{"formula": "Ta11Cr", "sg": "Cmmm", "xc": "SOGGA", "average DOS within approximately ±0.4 eV of the Fermi level [states/eV per atom]": 1.266}
{"formula": "TaNiGa", "sg": "Cmcm", "case": "biaxial ε∥ = -3%, (010) plane", "xc": "MACE-MPA-0 (machine-learned potential)", "average volume per atom [Å^3/atom]": 14.2}
{"formula": "Nb2Ru3Sn2", "sg": "R3m", "xc": "PET-OMAD-S (machine-learned potential)", "stiffness matrix element C44 [GPa]": 73.24, "Poisson's ratio (Voigt–Reuss–Hill average)": 0.321, "isotropic aggregate VP [km/s]": 5.439, "aggregate shear-wave velocity VS [km/s]": 2.790, "elastic Debye temperature θD [K]": 360.6}
{"formula": "Cr2AuSe4", "sg": "Fd-3m", "case": "spins parallel", "xc": "LDA", "average volume per atom [Å^3/atom]": 20.5}